formula & space group & theory & result \\
\hline
CsCuAlF$_6$ & Pnma, #62 & r2SCAN & 44 component of the elastic stiffness tensor in Voigt notation 1.6 GPa; 55 component of the elastic stiffness tensor in Voigt notation 25.9 GPa; 66 component of the elastic stiffness tensor in Voigt notation 15.2 GPa \\
Ba2Ta2O7 & Imma & r2SCAN & 44 component of the elastic stiffness tensor in Voigt notation 101 GPa; 55 component of the elastic stiffness tensor in Voigt notation 73.3 GPa; 66 component of the elastic stiffness tensor in Voigt notation 107 GPa \\
Ni(O2)2F2 & Pca21 & r2SCAN+rVV10 & 11 component of the elastic stiffness tensor in Voigt notation 23.7 GPa; 12 component of the elastic stiffness tensor in Voigt notation 7.4 GPa; 13 component of the elastic stiffness tensor in Voigt notation 15.1 GPa; 22 component of the elastic stiffness tensor in Voigt notation 19.2 GPa; 23 component of the elastic stiffness tensor in Voigt notation 7.5 GPa; 33 component of the elastic stiffness tensor in Voigt notation 53.3 GPa \\
Sc$_2$SnN & R-3m, #166 & r2SCAN & 11 component of the elastic stiffness tensor in Voigt notation 230 GPa; 12 component of the elastic stiffness tensor in Voigt notation 63.2 GPa; 13 component of the elastic stiffness tensor in Voigt notation 55.7 GPa; 33 component of the elastic stiffness tensor in Voigt notation 233 GPa; 44 component of the elastic stiffness tensor in Voigt notation 64.1 GPa; 14 component of the elastic stiffness tensor in Voigt notation 13.1 GPa \\
Zr$_2$TiSe$_6$ & C2/m, #12 & r2SCAN+rVV10 & 11 component of the elastic stiffness tensor in Voigt notation 38.9 GPa; 12 component of the elastic stiffness tensor in Voigt notation 15.8 GPa; 13 component of the elastic stiffness tensor in Voigt notation 24.2 GPa; 22 component of the elastic stiffness tensor in Voigt notation 120 GPa; 23 component of the elastic stiffness tensor in Voigt notation 19.4 GPa; 33 component of the elastic stiffness tensor in Voigt notation 90.8 GPa \\
Zr2As2TeSe & Imm2 & r2SCAN & 44 component of the elastic stiffness tensor in Voigt notation 55.6 GPa; 55 component of the elastic stiffness tensor in Voigt notation 84.7 GPa; 66 component of the elastic stiffness tensor in Voigt notation 50.7 GPa \\
SrCa$_6$Sn$_3$N$_2$ & Cmmm, #65 & r2SCAN & 44 component of the elastic stiffness tensor in Voigt notation 38.7 GPa; 55 component of the elastic stiffness tensor in Voigt notation 47.4 GPa; 66 component of the elastic stiffness tensor in Voigt notation 43.3 GPa \\
CaHfPt & P4/nmm & r2SCAN & 11 component of the elastic stiffness tensor in Voigt notation 132 GPa; 12 component of the elastic stiffness tensor in Voigt notation 49.6 GPa; 13 component of the elastic stiffness tensor in Voigt notation 52.2 GPa; 33 component of the elastic stiffness tensor in Voigt notation 98.7 GPa; 44 component of the elastic stiffness tensor in Voigt notation 22.3 GPa; 66 component of the elastic stiffness tensor in Voigt notation 30.0 GPa \\
Hf$_2$VAl$_3$ & R-3m, #166 & r2SCAN & 11 component of the elastic stiffness tensor in Voigt notation 254 GPa; 12 component of the elastic stiffness tensor in Voigt notation 60.7 GPa; 13 component of the elastic stiffness tensor in Voigt notation 65.6 GPa; 33 component of the elastic stiffness tensor in Voigt notation 260 GPa; 44 component of the elastic stiffness tensor in Voigt notation 116 GPa; 14 component of the elastic stiffness tensor in Voigt notation 7.6 GPa \\
GeBr$_2$ & P2$_1$/c, #14 & r2SCAN+rVV10 & 44 component of the elastic stiffness tensor in Voigt notation 9.4 GPa; 55 component of the elastic stiffness tensor in Voigt notation 5.4 GPa; 66 component of the elastic stiffness tensor in Voigt notation 10.0 GPa; 15 component of the elastic stiffness tensor in Voigt notation -0.7 GPa; 25 component of the elastic stiffness tensor in Voigt notation 0.9 GPa; 35 component of the elastic stiffness tensor in Voigt notation -2.8 GPa \\
Mn$_5$Fe$_2$ & C2/c, #15 & r2SCAN & 44 component of the elastic stiffness tensor in Voigt notation 37.2 GPa; 55 component of the elastic stiffness tensor in Voigt notation 99.1 GPa; 66 component of the elastic stiffness tensor in Voigt notation 50.9 GPa; 15 component of the elastic stiffness tensor in Voigt notation 6.4 GPa; 25 component of the elastic stiffness tensor in Voigt notation 6.9 GPa; 35 component of the elastic stiffness tensor in Voigt notation -4.9 GPa \\
Ba$_2$Au$_3$As & Fmmm, #69 & r2SCAN & 11 component of the elastic stiffness tensor in Voigt notation 67.9 GPa; 12 component of the elastic stiffness tensor in Voigt notation 30.4 GPa; 13 component of the elastic stiffness tensor in Voigt notation 32.5 GPa; 22 component of the elastic stiffness tensor in Voigt notation 97.6 GPa; 23 component of the elastic stiffness tensor in Voigt notation 60.3 GPa; 33 component of the elastic stiffness tensor in Voigt notation 91.3 GPa \\
Ba$_3$B$_6$O$_{11}$F$_2$ & P2$_1$, #4 & r2SCAN & 11 component of the elastic stiffness tensor in Voigt notation 150 GPa; 12 component of the elastic stiffness tensor in Voigt notation 47.5 GPa; 13 component of the elastic stiffness tensor in Voigt notation 72.2 GPa; 22 component of the elastic stiffness tensor in Voigt notation 207 GPa; 23 component of the elastic stiffness tensor in Voigt notation 78.0 GPa; 33 component of the elastic stiffness tensor in Voigt notation 112 GPa \\
Sr2CaNbO6 & P21/c & r2SCAN & 11 component of the elastic stiffness tensor in Voigt notation 191 GPa; 12 component of the elastic stiffness tensor in Voigt notation 88.0 GPa; 13 component of the elastic stiffness tensor in Voigt notation 77.3 GPa; 22 component of the elastic stiffness tensor in Voigt notation 184 GPa; 23 component of the elastic stiffness tensor in Voigt notation 70.0 GPa; 33 component of the elastic stiffness tensor in Voigt notation 192 GPa \\
Sr8RhAu2 & C2/m & r2SCAN & 44 component of the elastic stiffness tensor in Voigt notation 7.7 GPa; 55 component of the elastic stiffness tensor in Voigt notation 14.1 GPa; 66 component of the elastic stiffness tensor in Voigt notation 11.4 GPa; 15 component of the elastic stiffness tensor in Voigt notation -3.2 GPa; 25 component of the elastic stiffness tensor in Voigt notation 1.4 GPa; 35 component of the elastic stiffness tensor in Voigt notation 1.1 GPa \\
CaCo$_2$GeN & Cmcm, #63 & r2SCAN & 44 component of the elastic stiffness tensor in Voigt notation 66.4 GPa; 55 component of the elastic stiffness tensor in Voigt notation 92.2 GPa; 66 component of the elastic stiffness tensor in Voigt notation 72.8 GPa \\